Simulation summary

Hg2ZnTe3 (mercury zinc telluride) (space group Cc, No. 9) was studied in r2SCAN+rVV10, where its G equals 17 GPa and its elastic modulus equals 44 GPa.
Within r2SCAN+rVV10, VMoO5F (space group P1, No. 1) is found to have a G of 46.3 GPa and an elastic modulus of 111 GPa.